First-principles data

compound; symmetry; case; method; remark; result
perovskite CaTiO3 with 3 Sn for Ti in 8 formula units; -; one quasi-random cell, stress-free, space group P1, pseudocubic axes a ≤ b ≤ c; PBEsol on r²SCAN+rVV10 geometries; this method missed its lab check; "a-axis high-frequency permittivity ε_∞ 5.30; bb component of the electronic dielectric tensor 5.30; ε^∞_cc 5.21"
Si; -; F(i)–O(i) complex, charge -1, Cs symmetry, atom: the defect's F, with 1 Si as neighbours; DFT-r2SCAN; -; "highest single-atom vibrational wavenumber with all other atoms frozen 352 cm^-1; Einstein wavenumber along the intermediate principal axis (all other atoms fixed) 282 cm^-1; ν̃_E (softest axis, all other atoms fixed) 215 cm^-1"
hexagonal MoTe2; -; point defect N(Te); DFT-HSE06; -; "nearest-neighbour N–Mo distance, charge state 0 1.97 Å; off-centre displacement of the N atom at charge 0 0.95 Å; nearest-neighbour N–Mo distance, charge state -1 1.97 Å; off-centre displacement of the N atom at charge -1 0.92 Å"
amorphous In-Ga-Zn oxide (In:Ga:Zn = 2:1:1); -; "O atom (bonded to 1 In and 2 Ga; 3.19 Å from the defect) at interstitial H (charge -1; as H on metal; nearest metals Zn at 1.7 Å, Zn at 1.8 Å, In at 2.1 Å, In at 3.1 Å and In at 3.3 Å)"; DFT-r2SCAN; "not checked against measurements; a learned potential made the glass; usually not the lowest form at this charge; without the cell's charged background, about 0.2 eV higher per unit of positive charge; with the core hole its sign may differ"; "O 1s binding energy shift without final-state effects, relative to the O average in the defect-free film -0.06 eV; initial-state O 1s core-level binding energy shift relative to the same atom in the defect-free structure 0.10 eV"
bixbyite In2O3; -; point defect Sc(In), charge +1, spin 1/2, on the In site with 6 O at a mean 2.19 Å, about C1 symmetry, nucleus: O with 4 In at 2.12 to 2.30 Å, 2.74 Å from the atom with the most spin; DFT-HSE06; -; local p-channel spin population (PAW-sphere projection) 0.087 electrons
the aqueous cleavage of the Si-N bond of Si(OH)3-NH2 (a cluster model of silicon nitride) by water (helped by ethylenediamine); -; 3 further explicit waters, etchant at 1 mol/L, associative path; ωB97M-V/SMD//B3LYP-D4; "this method missed its lab check; ωB97M-V's Si-N barriers are far below those from measured etch rates"; "ΔG‡ component at 25 °C from the electronic energy in vacuum -34.2 kJ/mol; continuum solvation component of the Gibbs free energy barrier at 25 °C 12.9 kJ/mol; ΔZPE‡ at 25 °C 13.3 kJ/mol; ΔH_therm contribution to ΔG‡(25 °C) -1.2 kJ/mol; −TΔS contribution to ΔG‡ at 25 °C 51.1 kJ/mol"
polar orthorhombic (Pca21) Hf0.5Zr0.5O2 with Gd on 6.25% of the cation sites and compensating vacancies on 1.56% of the O sites; -; (111) film at -2% biaxial strain, one quasi-random Hf15Zr15Gd2O63 cell; DFT-r2SCAN; not checked against measurements; "lattice parameter a 5.232 Å; unit-cell parameter b 5.039 Å; lattice constant c 5.090 Å"
rearranged bare monoclinic HfO2(001) after replacement of 5.7 O/nm² with 2 Br each; -; reaction O(surface) + Br2(g) → 2 Br(surface) + 1/2 O2(g), cell area 1.05 nm²; HSE06//r²SCAN+rVV10; "not checked against measurements; a rebuilt layer, which a real surface needn't reach"; average reaction energy from zero to this coverage 0.56 eV
Cu(111) (clean surface); -; inhibitor layer of ethanol (bound by EtOH → C2H5O* + ½ H2), supercell area of 1.48 nm²; r²SCAN+rVV10; this method missed its lab check on layers' densities and losses; saturation packing density, limited by available sites or by a loss of over 0.5 eV in energy gain relative to the first molecule 4.7 molecules per nm²
bare (111) surface of Cu2O; -; ordered monolayer of the phosphonic acid C2H7O3P (R-PO(OH)2 → RPO3H* + H*, R = ethyl, H* on a surface anion); BEEF-vdW on rev-vdW-DF2 geometries; "this kind of calculation missed its lab check; a non-stoichiometric surface may be more stable; at one density or more, not every molecule is bonded to the surface; at one density or more, protons moved, so the layer isn't quite the equation's product; at one density or more, includes a rearrangement of the surface"; packing density with the lower energy per molecule (3.23 vs. 4.84) 3.23 molecules/nm²
W(110) (clean surface); -; "reaction [C2H5S]* + Mo(CO)6 → [C2H5S]Mo(CO)5* + CO at a full inhibitor layer of ethanethiol (bound by EtSH → C2H5S* + ½ H2; 6.1 per nm²), less one molecule per cell,, supercell area of 1.48 nm²"; r²SCAN+rVV10; "not checked against measurements; other bonds change too"; "ΔE_rxn (separated reactants → adsorbed products) -0.19 eV; reaction energy between isolated reactants and isolated products -0.17 eV"
*CH3OH → *CH2OH + *H over Mo(110); -; -; rev-vdW-DF2; this method missed its lab check; "reaction barrier measured from the adsorbed reactant 0.69 eV; apparent activation barrier, referenced to the gas-phase reactant -0.15 eV"
P-doped SnO2 (P42/mnm, 6.25% of Sn sites substituted, 1.7×10²¹ cm⁻³); -; neutral dopants in a periodic supercell, undoped r2SCAN lattice parameters, without SOC; HSE06 on r²SCAN geometries; not checked against measurements; "penetration of the Fermi level into the rigid conduction band of the undoped host filled with as many electrons 1.620 eV; DOS at the Fermi level in the rigid-band approximation (undoped host, same electron density) 2.1e+21 per eV per cm³"
3C-SiC; #216; point defect Sn(C), defect charge q = 0, n_def = 1 × 10^20 cm^-3, T = 300 K, RTA solution; HSE06 (partly with r²SCAN force constants) + T-matrix and Boltzmann transport; "the same calculation in r2SCAN missed its lab check; may not be converged in the phonon mesh"; "ν at 50% cumulative κ_L 2.3 THz; phonon mean free path (MFP) at which cumulative κ reaches 50% of the total 790 nm"
(101) face of alpha-cristobalite SiO2 carrying 4.9 hydroxyls per square nanometre as single silanols; -; Ti atom (bonded to 4 I, and to O of the surface) of intact adsorbed TiI4, at a coverage of 0.61/nm²; r²SCAN ΔSCF on r²SCAN+rVV10 geometries; "not checked against measurements; less sure for a transition metal in a compound"; "core-level Ti 2p3/2 binding-energy shift (relative to Ti bonded to 4 I in gaseous titanium tetraiodide) -0.49 eV; initial-state part of the Ti 2p3/2 shift (relative to Ti bonded to 4 I in gaseous titanium tetraiodide) 0.16 eV; final-state (screening) part of the Ti 2p3/2 shift (relative to Ti bonded to 4 I in gaseous titanium tetraiodide) -0.65 eV"
the aqueous equilibrium [BiCl2(H2O)6]⁺ ⇌ [BiCl2(OH)(H2O)2] + 3 H2O + H⁺; -; -; ωB97M-V/SMD//B3LYP-D4 with 12 explicit outer waters plus a DLPNO-CCSD(T) correction found without them; "the same calculation in ωB97M-V/SMD missed its lab check; the method's mean absolute error on like measurements is 1.9 log units"; dissociation constant (pKa, 25 °C) -1.2